At the HSE12s level, PtTaNbTe6 [Cm] ((001)-plane biaxial strain: +1.5%) shows a density of states within about 0.2 eV of the Fermi energy of 0.201 states/eV per atom.

According to HSEsol+SOC, MgHfPtZn [P42/mmc] ((001)-plane biaxial strain: +1.2%) has a density of states within about 0.2 eV of the Fermi energy of 0.305 states/eV per atom, a strain energy per atom of 3.091 meV atom⁻¹ and an average in-plane normal stress (+ tensile, − compressive) of 2.665 GPa.

According to DFT-r2SCAN, V2GaC [P63/mmc] ((0001)-plane biaxial strain: +1%) has a density of states within about 0.2 eV of the Fermi energy of 0.561 states/eV per atom, a strain energy per atom of 2.306 meV atom⁻¹ and an average in-plane normal stress (+ tensile, − compressive) of 3.178 GPa.

At the mBEEF level, BaBiO3 [Pm-3m] (at 8 GPa) shows a density of states within about 0.2 eV of the Fermi energy of 0.144 states/eV per atom.